Computed values

DFT (PBEsol) run on Cu4Ge2Se5S (P1) finished: formation energy referenced to the Cc phases of Cu2GeSe3 and Cu2GeS3 = 9.908 meV atom⁻¹